First-principles data

- α-Al2O3 (No. 167), (0001)-oriented surface, 6.5 Å film: DFT-r2SCAN theoretical band gap 6.0 eV [experiment: bulk Al2O3 (α, R-3c): band gap 8.8 eV (direct)]
- low quartz (SiO2): PBE+D3 theoretical band gap 5.8 eV [experiment: band gap 9.0 eV (quartz, approximate)]